First-principles data

formula; space group; case; theory; remark; relative energy (lowest-energy step site set to zero) [eV]
elemental ruthenium; No. 194; atomic carbon adsorbed on the (0001) surface, fcc-hollow adsorption of C at the close-packed B ledge (triangular riser), binding to 2 Ru in the edge row and 1 in the terrace, line density 1/(8.1 Å), unreconstructed (01-19) vicinal face, terraces of mean width 10.5 Å bounded alternately by A and B ledges; PBEsol; "not checked against measurements; on a coarse k-mesh; may be a saddle"; 0.47
molybdenum; No. 229; atomic nitrogen adsorbed on the (110) surface, unreconstructed vicinal (5 4 -1) face with terraces 11.5 Å across, ledges along [1-11] decorated with one N per 8.1 Å, each binding to 2 Mo of the edge row; PBEsol; "not checked against measurements; on a coarse k-mesh; may be a saddle"; 0.46
Cu; Fm-3m; adsorbed atomic F on the (100) surface, unreconstructed, with the step along [011], on the vicinal (9 -1 1) surface with terraces 11.4 Å wide, one F per 7.6 Å of step, with F at the step, bonded to 1 Cu of the step's edge; PBEsol; "not checked against measurements; on a coarse k-mesh; may be a saddle"; 0.58